First-principles data

With r2SCAN with HSE06 band edges, we obtain for a PdSn4 contact on ZnS(110) (remark: this method failed its lab check) a Schottky barrier to the conduction band of 1.29 eV and a Schottky barrier to the valence band of 2.07 eV.
In the lab, Co on ZnSe shows a Schottky barrier for electrons of 1.72 eV. With r2SCAN with HSE06 band edges, we obtain for a Co contact on ZnSe(110) (remark: this method failed a lab check: a barrier's change between two contacts on one III–V crystal; this method failed a lab check: a barrier's change between two nitrides or other such compounds on Si or Ge) a Schottky barrier to the conduction band of 0.84 eV and a Schottky barrier to the valence band of 1.45 eV.
Calculations on cubic ThN(100) on top of orthorhombic FeAs2(101) with r2SCAN+rVV10 with HSE06 band edges (remark: this method failed a lab check: a barrier's change between two metals on one substrate) yield a Schottky barrier to the conduction band of 0.85 eV and a Schottky barrier to the valence band of 0.47 eV.
Calculations on Ag(001) bonded to LiAlO2(100) with r2SCAN+rVV10 with HSE06 band edges yield a Schottky barrier to the conduction band of 2.41 eV.
With r2SCAN+rVV10 with HSE06 band edges, we obtain for CuZn(110) on Ta2O5(100) (B-type pentoxide structure) a Schottky barrier to the conduction band of 0.54 eV.
With r2SCAN+rVV10 with HSE06 band edges, we obtain for Al(001) bonded to AlF3(01−12) a Schottky barrier to the conduction band of 2.22 eV.
Calculations on tetragonal TaO2(100) on top of trigonal GaPO4(0001) with r2SCAN+rVV10 with HSE06 band edges (remark: this method failed a lab check: a barrier's change between two metals on one substrate) yield a Schottky barrier to the conduction band of 2.27 eV and a Schottky barrier to the valence band of 4.45 eV.
With r2SCAN+rVV10 with HSE06 band edges, we obtain for tetragonal TiAl(001) on top of tetragonal CaHBr(001) (remark: this method failed a lab check: a barrier's change between two metals on one substrate) a Schottky barrier to the conduction band of 0.60 eV and a Schottky barrier to the valence band of 4.55 eV.
With r2SCAN with HSE06 band edges, we obtain for BeAu on AlN(0001) (remark: this method failed its lab check) a Schottky barrier to the conduction band of 2.98 eV and a Schottky barrier to the valence band of 2.63 eV.
With r2SCAN+rVV10 with HSE06 band edges, we obtain for cubic MgCu2(111) on top of orthorhombic Ge2ON2(110) (remark: this method failed a lab check: a barrier's change between two metals on one substrate) a Schottky barrier to the conduction band of 0.61 eV and a Schottky barrier to the valence band of 3.85 eV.
Calculations on YGe on Ge(111) with r2SCAN with HSE06 band edges yield a Schottky barrier to the conduction band of 0.47 eV and a Schottky barrier to the valence band of 0.18 eV.
With r2SCAN+rVV10 with HSE06 band edges, we obtain for P63/mmc Ti2InN(0001) on Pnma Sr2Sn(001) (remark: this method failed a lab check: a barrier's change between two metals on one substrate) a Schottky barrier to the conduction band of 0.54 eV and a Schottky barrier to the valence band of -0.02 eV.
Calculations on a NiB contact on ZnO(0001) with r2SCAN with HSE06 band edges (remark: this method failed its lab check) yield a Schottky barrier to the conduction band of -0.55 eV and a Schottky barrier to the valence band of 3.05 eV.
Calculations on VRh3 on H-terminated diamond(001) with r2SCAN with HSE06 band edges (remark: this method failed its lab check) yield a Schottky barrier to the conduction band of 4.36 eV and a Schottky barrier to the valence band of 0.94 eV.
With r2SCAN with HSE06 band edges, we obtain for a LaNi3 contact on GaSb(001) (remark: this method failed its lab check) a Schottky barrier to the conduction band of -0.07 eV and a Schottky barrier to the valence band of 0.60 eV.
Experimentally, Pt on GaAs has a Schottky barrier for electrons of 0.98 eV (n-type, cleaned in sealed N2 ambient, diode I-V) and a Schottky barrier for holes of 0.48 eV (300 K, p-type). With r2SCAN with HSE06 band edges, we obtain for a Pt contact on GaAs(110) (remark: this method failed a lab check: a barrier's change between two contacts on one III–V crystal; this method failed a lab check: a barrier's change between two nitrides or other such compounds on Si or Ge) a Schottky barrier to the conduction band of 0.70 eV and a Schottky barrier to the valence band of 0.53 eV.
Calculations on Pmmn Cu3Al(100) on P-3m1 La2O3(0001) with r2SCAN+rVV10 with HSE06 band edges (remark: this method failed a lab check: a barrier's change between two metals on one substrate) yield a Schottky barrier to the conduction band of 2.02 eV and a Schottky barrier to the valence band of 3.25 eV.
With r2SCAN with HSE06 band edges, we obtain for an Y5Si3 contact on Si(001) (remark: this method failed its lab check) a Schottky barrier to the conduction band of 0.17 eV and a Schottky barrier to the valence band of 0.95 eV.
Calculations on CuZn(110) bonded to YAlO3(100) with r2SCAN+rVV10 with HSE06 band edges yield a Schottky barrier to the conduction band of 3.19 eV.
Calculations on cubic Ag(100) on top of cubic LuN(100) with r2SCAN+rVV10 with HSE06 band edges (remark: this method failed a lab check: a barrier's change between two metals on one substrate) yield a Schottky barrier to the conduction band of -0.11 eV and a Schottky barrier to the valence band of 1.17 eV.
Calculations on a LaCu2 contact on SiGe(110) with r2SCAN with HSE06 band edges (remark: this method failed its lab check) yield a Schottky barrier to the conduction band of 0.66 eV and a Schottky barrier to the valence band of 0.37 eV.
Calculations on HfSi2 on O-terminated diamond(001) with r2SCAN with HSE06 band edges (remark: this method failed its lab check) yield a Schottky barrier to the conduction band of 2.78 eV and a Schottky barrier to the valence band of 2.52 eV.
With r2SCAN+rVV10 with HSE06 band edges, we obtain for tetragonal V3S(100) on top of cubic InAs(110) (remark: this method failed a lab check: a barrier's change between two metals on one substrate) a Schottky barrier to the conduction band of -0.28 eV and a Schottky barrier to the valence band of 0.57 eV.
With r2SCAN with HSE06 band edges, we obtain for a LaSe contact on 6H-SiC(0001) (remark: this method failed its lab check) a Schottky barrier to the conduction band of 1.64 eV and a Schottky barrier to the valence band of 1.27 eV.